First-principles data

- chalcopyrite cadmium silicon arsenide, Hg substituting for Cd, 1 out of 10: vdW-DF-cx (remark: doubtful: it includes the strain energy of another functional's geometry) substitution energy 0.47 eV